[PBEsol] AuGaTe2 (space group I-42d): atomic volume = 30 Å^3/atom
[PBEsol] K2CdSiTe4 (space group Fmm2), under biaxial strain of +0.75% in the (010) plane: effective mass of electrons = 0.45 m0
[HSE06+D3] In2GaTeSe2 (space group Cm), under uniaxial strain of -3% in the [100] direction: distance from tellurium to the furthest atom in its first coordination sphere = 2.793 Å
[r2SCAN+rVV10] Hf4CO (space group I41md): atomic volume = 16 Å^3/atom
[SCAN] cubic perovskite SrFeO3 (space group Pm-3m): atomic volume = 11 Å^3/atom
[r2SCAN] Y2AgCd (space group P4/mmm), under biaxial strain of +3.6% in the (001) plane: density of states within about 0.2 eV of the Fermi energy = 0.716 states/eV per atom, average Fermi velocity = 4.225 10⁵ m/s, mean in-plane stress (negative in compression) = 3.186 GPa
[N12] Zr2CrAg (space group P4/mmm) (remark: without LO-TO splitting): top zone-centre optical mode = 227 cm⁻¹
[HSE06+BSE] Mg7MnO8 (space group P4/mmm): binding energy Eb of the lowest-energy direct exciton = 0.853 eV, 589 nm reflectivity = 7.756 %, 589 nm refractive index = 1.772